DFT results

crystal & space group & case & functional & M$_{tot}$(with vacancy) − M$_{tot}$(pristine) [Bohr magnetons] \\
\hline
Al1 Y1 & Cmcm, orthorhombic & neutral Al vacancy & r2SCAN+rVV10 & 0.27 \\
ordered Cd$_{0.2}$Zn$_{0.8}$Te$_{0.8}$Se$_{0.2}$ & Imm2, orthorhombic & neutral Cd vacancy & r2SCAN+rVV10 & 0.00 \\
O6 Rh1 Sc3 & R$\bar{3}$, rhombohedral & neutral O vacancy & r²SCAN & 0.00 \\
As1 S2 Sc3 & Immm, orthorhombic & neutral Sc vacancy & r2SCAN+rVV10 & 0.00 \\
Bi3 La1 Te6 & P2$_{1}$/m, monoclinic & neutral Bi vacancy & r²SCAN & 0.00 \\
Ca2HfO4 & Pbam & neutral O vacancy & r²SCAN & 0.00 \\
B2 Ni1 O6 Zr1 & R$\bar{3}$, rhombohedral & neutral O vacancy & r2SCAN+U & 0.00 \\
Ag3 Sn1 Te4 & I$\bar{4}$2m, tetragonal & neutral Ag vacancy & r2SCAN+rVV10 & 0.00 \\
ordered Mg$_{0.125}$Zn$_{0.875}$O & Cm, monoclinic & neutral O vacancy & r²SCAN & 0.00 \\
Ba2 Nb2 O7 & C2/m, monoclinic & neutral O vacancy & r²SCAN & 0.00 \\
Hg1 Ni1 Zr1 & Cmcm, orthorhombic & neutral Ni vacancy & r²SCAN & 0.00 \\
ZnInAsTe & R3m & neutral In vacancy & r2SCAN+rVV10 & 1.39 \\
Ag1 O2 Pd1 & Pmmm, orthorhombic & neutral O vacancy & r²SCAN & 0.00 \\
Cd3Te2S & Imm2 & neutral S vacancy & r2SCAN+rVV10 & 0.00 \\
SrLaZnRuO6 & Pc & neutral O vacancy & r²SCAN & 0.01 \\
Sr3AlSb3 & Cmce & neutral Al vacancy & r2SCAN+rVV10 & 0.89 \\
Al2 Ga1 Te3 & C2/m, monoclinic & neutral Al vacancy & r²SCAN & 0.00 \\
Ru3 W1 & P6$_{3}$/mmc, hexagonal & neutral W vacancy & r²SCAN & 0.00 \\
As3 Fe1 O9 & Cc, monoclinic & neutral O vacancy & r2SCAN+U & 0.00 \\
Ca1 Pd6 Sc5 & Cmmm, orthorhombic & neutral Pd vacancy & r²SCAN & 0.00 \\
stannite Cu$_{2}$MgSnS$_{4}$ & - & neutral Cu vacancy & r²SCAN & 0.00 \\
LaPdCd2 & Cmcm & neutral La vacancy & r²SCAN & 0.00 \\
Cd1 In4 P4 S1 & R3m, rhombohedral & neutral S vacancy & r2SCAN+rVV10 & 0.00 \\
pyrochlore Y$_{2}$Ti$_{2}$O$_{7}$ & - & neutral O vacancy & r²SCAN & 0.00 \\